Simulation summary

* m-hafnium oxide, substitutional Al on the Hf site paired with substitutional Nb on the Hf site (Al_{Hf}–Nb_{Hf}), minimum-energy configuration at every charge state: r2SCAN meta-GGA (remark: the pair may not be bound; the supercell may bias an open shell's anisotropy; not checked against measurements) slope of the formation energy with tensile biaxial strain in the (001) plane (charge -2, Fermi level at the valence band top) 99 meV/%, slope of the formation energy with tensile strain under uniaxial stress along [100] (charge -2, Fermi level at the valence band top) -87 meV/%